First-principles data

Crystal & Symmetry & Theory & Excited-electron lifetime at 2 eV from one-shot GW [fs] & Electron inelastic mean free path λ at 2 eV in the G0W0 approximation [nm] & Electron inelastic mean free path λ at 5 eV in the G0W0 approximation [nm] & G0W0 hole lifetime at 2 eV [fs] & Hole λ_inel (2 eV, G₀W₀) [nm] \\
\hline
V3Co & Pm-3n, No. 223 & G₀W₀@r²SCAN & 4.8 & 1.07 & 0.6 & 5.6 & 0.8 \\